Simulation summary

Within PBEsol (partly with r²SCAN force constants) + T-matrix and Boltzmann transport, P on Be's site in wurtzite BeO (P63mc) (charge +3, no free-carrier scattering, 1e20 defects/cm³) (remark: the same calculation in r2SCAN missed its lab check on dopants that give free carriers; the defect's scattering is probably a little low; from a small supercell, whose images affect the defect strongly; the force constants are rough) is found to have an avg. phonon-defect relaxation rate 1/τ_def (f = 3 THz) of 1.2 ns⁻¹, an avg. phonon-defect relaxation rate 1/τ_def (f = 4 THz) of 4.8 ns⁻¹, an avg. phonon-defect relaxation rate 1/τ_def (f = 6 THz) of 52 ns⁻¹, an avg. phonon-defect relaxation rate 1/τ_def (f = 8 THz) of 220 ns⁻¹, an avg. phonon-defect relaxation rate 1/τ_def (f = 12 THz) of 190 ns⁻¹ and an avg. phonon-defect relaxation rate 1/τ_def (f = 16 THz) of 180 ns⁻¹. The band of the N-C stretch of CH2 bonded to C and N (mixed with the N-C stretch of CH3 bonded to N; rock of CH3 bonded to C; 2 modes per cell) at the reacting site after the step N-H* + Hf(NEtMe)4 → N-Hf(NEtMe)3* + HNEtMe on (0001) surface of β-Si₃N₄ bearing 6.0 NH₂ and 6.0 NH per square nanometer (A_cell = 1.5 nm²) was studied in r²SCAN+rVV10 (remark: such values missed their lab check in r2SCAN+rVV10; the product may have lower forms), where its position of the band's lowest-lying mode in the harmonic approximation equals 1154 1/cm, its maximum harmonic wavenumber among the band's modes equals 1165 1/cm, its ν̃_harm (E ⊥ surface) equals 1165 1/cm and its harmonic vibrational frequency (E ∥ surface) equals 1154 1/cm. Within LAK on r²SCAN geometries, an O atom (bonded to 4 In at 2.16 to 2.37 Å) in amorphous In-Zn oxide (In:Zn = 2:1) (defect-free, quenched sample 2) (remark: such values missed their lab check; a learned potential made the glass) is found to have an electric quadrupole coupling constant C_Q of the O-17 nucleus of -2.37 MHz. Within harmonic transition-state theory on optB88-vdW//rev-vdW-DF2, Mo(321): cyclo[C(CHCH)CCHCHCHCH]* → cyclo[C(CHCH)CCCHCHCH]* + H* (remark: the same calculation in rev-vdW-DF2 missed its lab check on barriers) is found to have a log10 of the forward rate coefficient in s⁻¹ at 200 °C of 12.1, a log10 of the forward rate coefficient in s⁻¹ at 300 °C of 12.3, a log10 of the forward rate coefficient in s⁻¹ at 400 °C of 12.5 and a log10 of the backward rate constant in site⁻¹ s⁻¹ at 300 °C and unit coverages of 2.9. the gas-phase reaction WO2Cl2 → WOCl2 + O was studied in ωB97M-V//PBE0-D3(BJ) (remark: not checked against measurements; unsure, as CCSD(T) disagrees; a ground state's spin is unsure), where its reaction enthalpy for bond cleavage at 298 K equals 654.8 kJ mol⁻¹, its ΔrG (298 K, 1 bar) equals 607 kJ mol⁻¹, its ΔrG (500 K, 1 bar) equals 575 kJ mol⁻¹ and its ΔrG (700 K, 1 bar) equals 543 kJ mol⁻¹. the gas-phase dissociative electron attachment e⁻ + MgCp(NCO) → Mg(NCO) + Cp⁻ was studied in r²SCAN-D4//ωB97X-D3(BJ) (remark: not checked against measurements), where its thermochemical threshold at 0 K equals 1.76 eV. originally bare AlN(101̄0) in which 3.2 N per nm² were replaced by 3 F apiece (A = 0.93 nm² per surface cell) was studied in r²SCAN+rVV10 (remark: from a provisional projection), where its mean ICOHP for F-Al pairs where the added F binds to 1 Al equals -7.90 eV and its mean ICOBI per F–Al bond, added F with 1 Al neighbours equals 0.67. Within DFT-r2SCAN, an In atom (bonded to 5 O; to 6 O without the defect; 2.45 Å from the defect) at an O vacancy (charge 0; the missing O was bonded to 2 In and 1 Zn; nearest metals Zn at 1.6 Å, In at 1.9 Å, In at 2.5 Å, Ga at 3.0 Å and Ga at 3.5 Å) in underdense amorphous InGaZnO₄ of density 4.75 g/cm³ (remark: such values missed their lab check, which had only other elements; a learned potential made the glass) is found to have a C_Q(¹¹⁵In) of 118 MHz and an EFG tensor asymmetry of 0.86. The band of the O-H stretch of hydrogen-bonded OH bonded to two Hf (the lower in wavenumber of 2 such; one mode per cell) at the reacting site after the step O-H* + WF6 → O-WF5* + HF on hydroxylated monoclinic HfO₂(1̄11) slab carrying 2.3 bridging and 2.3 terminal OH groups per square nanometer (A_cell = 1.3 nm²) was studied in r²SCAN+rVV10 (remark: such values missed their lab check in r2SCAN+rVV10; the product may have lower forms), where its harmonic wavenumber equals 3383 1/cm and its harmonic frequency with H replaced by D equals 2464 1/cm. a Ruddlesden-Popper Sr₃Ti₂O₇ supercell (2 f.u.) in which Ca replaces 4 of the Sr atoms (lowest arrangement found, stress-free, space group Cmc21, the ideal Ruddlesden-Popper cell's axes a ≤ b) was studied in DFT-PBEsol (remark: not checked against measurements), where its a equals 3.876 angstrom, its lattice parameter b equals 3.876 angstrom, its unit cell parameter c equals 19.277 angstrom, its volume per formula unit equals 144.76 Å³, its average bond angle at the anions bridging octahedra equals 165.8 ° and its largest cell-angle deviation Δθ_max from 90° equals 0.5 °. Ta5Ni4P4 (I4/m) (r2SCAN structure) was studied in r²SCAN + Boltzmann transport with a constant relaxation time (remark: this method missed its lab check on Hall coefficients for a constant mean free path), where its ordinary low-field Hall coefficient RH for B ∥ a at 295 K (negative for electrons) equals 1.65 ×10⁻¹⁰ m³/C, its low-field ordinary RH (295 K, H ∥ c) equals 0.528 ×10⁻¹⁰ m³/C and its orientationally averaged weak-field ordinary Hall coefficient at 295 K equals 1.27 ×10⁻¹⁰ m³/C. A B–N defect pair (B_Si–N_O) in alpha-quartz SiO₂ (charge -1, spin 1/2, about C1 symmetry, nucleus: O with 2 Si at 1.60 to 1.63 Å, 2.73 Å from the atom with the most spin, the lower in isotropic coupling's size of 2 such) was studied in r²SCAN on HSE06 geometries, where its nuclear quadrupole coupling constant of ¹⁷O equals -5.27 MHz and its net spin within the atom's Voronoi cell equals 0.005 electrons. SiCl₂I₂(ads) → SiCl₂I(ads) + I(ads) on Si-terminated RhSi(011) (MnP type, axes b < a < c) was studied in RPBE//rev-vdW-DF2 (remark: the reactant is unbound in this method, so this means little), where its activation energy from the adsorbed reactant equals 0.21 eV. Fe(NH₂OH)₃(H₂O)₃³⁺ (aq) (octahedral, sextet, ligand bound by 3 O on N, protonated at amine N ×3; ligand, in any protonation state: hydroxylamine) was studied in ωB97M-V/SMD//B3LYP-D4 with no outer waters, where its lowest Wiberg bond order from Fe to the ligand's O on N equals 0.39, its highest Wiberg bond order from Fe to the ligand's O on N equals 0.40 and its Wiberg index of the iron–water bond equals 0.19. An O atom (neighbours Ga at 1.86 Å (which has 5 O), In at 2.04 Å (5 O), In at 2.14 Å (6 O); H at 2.26 Å; 2.26 Å from the defect) at interstitial H (charge -1; as H on metal; nearest metals Ga at 1.5 Å, Ga at 2.1 Å, In at 2.8 Å, Ga at 2.8 Å and In at 2.9 Å) in amorphous InGaO_x (In/Ga = 1/2) was studied in HSE06 on r²SCAN geometries (remark: such values missed their lab check; a learned potential made the glass; usually not the lowest form at this charge), where its electric quadrupole coupling constant C_Q of the O-17 nucleus equals 6.13 MHz and its EFG tensor asymmetry equals 0.49. Within scalar-relativistic PBE0, an isolated neutral Ca–Y atom pair (ΔE = E_pair − ΣE_atom, lowest electronic state identified) (remark: not checked against measurements) is found to have an E_int at R = 0.6 Å of 812.8 eV, an E_int at R = 0.7 Å of 506.0 eV, an E_int at R = 0.8 Å of 322.8 eV, an E_int at R = 0.9 Å of 207.1 eV, an E_int at R = 1 Å of 136.1 eV and an E_int at R = 1.1 Å of 91.65 eV.